When vanadium at the Zr position in t-ZrO2 is calculated with HSE06 hybrid DFT, the emission linewidth at 300 K for electron capture by the 0 charge state is 0.79 eV.

We ran r2SCAN meta-GGA on the (0001) surface of Ba3ZnNb2O9 (P-3m1) (ending in half a plane of Zn over BaO3) and found that its surface energy σ is 0.96 J m⁻².

When the (Mg_Si–C_Si) defect complex in quartz (SiO2) (P3_221, #154) is calculated with r2SCAN meta-GGA (remark: C_Si–Mg_Si(+2) can rearrange into a lower defect; the host may rearrange around C_Si–Mg_Si(+2); C_Si–Mg_Si can rearrange into a lower defect; the host may rearrange around Mg_Si(+1); a lower state of Mg_Si(+1) may be missing), the pair binding energy (positive = bound) for (C_Si-Mg_Si)^{••} from C_Si^{•} + Mg_Si^{•} is 1.35 eV.

We ran r2SCAN meta-GGA on α-Zn2V2O7(11-1) (O-terminated, with O and ZnO beneath) and found that its shift of the outer O atoms toward the vacuum, relative to the slab midplane is -0.02 Å.

We ran HSE06 hybrid DFT on SrO2(10-1) (C2/c, #15) (O-terminated, with Sr beneath, from the bulk band edges) and found that its conduction band minimum below the vacuum level is 0.56 eV.

We ran DD-RSH-CAM on the point defect H_i in Mg2(SeO3)F2 (Pnma, #62) and found that its (0/+1) charge transition level above the VBM is 4.54 eV, its (0/+1) charge transition level below the CBM is 4.59 eV, its (−1/0) charge transition level above the VBM is 5.35 eV and its (−1/0) charge transition level below the CBM is 3.78 eV.

We ran r2SCAN+rVV10 with HSE06 band edges on the point defect Mg_Pr in Rb3Pr3P4S16 (P-1, #2) (2i site at (0.25, 0.47, 1.0)) (remark: further charges may be stable) and found that its number of unpaired spins in the 0 charge state (4f electrons not counted) is 1 and its number of unpaired spins in the -1 charge state (4f electrons not counted) is 0.00.

When the neutral point defect Vac_Fe in V3Fe (Pm-3n, #223) (under iron-rich conditions) is calculated with r2SCAN meta-GGA, the E_f is 3.42 eV.